DFT results

NbBi12O20 (I23), temperature: 300 K by r2SCAN -> median free path (heat carriers) 21 nm, median speed (heat carriers) 1.6 km/s, median lifetime (heat carriers) 12 ps
SnGeTe2 (R3m), at 300 K by r2SCAN+rVV10 -> median free path (heat carriers) 18 nm, median speed (heat carriers) 1.2 km/s, median lifetime (heat carriers) 15 ps